Simulation summary

Crystal, Symmetry, Case, measured, Functional, Result
rock-salt MgO(110), -, 13.5 Å thick, MgO (Fm-3m): ionisation energy 6.7 eV (MIES), DFT (LDA), ionization energy 4.60 eV
LiFeP (lithium iron phosphide), "P4/nmm, no. 129", -, -, rSCAN, density of states within about 0.2 eV of the Fermi level 0.481 states/eV per atom